DFT-PBE gives niobium at the tungsten position (Nb(W)) in HfWO4 (P-1) (Nb doping level: 25%) a density of states within about 0.4 eV of the Fermi energy of 0.474 states/eV per atom.